The exchange of a solute Si atom with a neighboring Mo vacancy in Mo in Im-3m, no. 229 (2.73 Å jump with fractional vector 0.5, 0.5, 0.5) was studied in LAK + a wind-force scattering model (remark: the same calculation in r2SCAN missed its lab check; its sign is often wrong in transition metals), where its electron-wind coefficient K = Z*_wind ρ for current along the jump (negative for a push along the electron flow) equals 83 μΩ cm.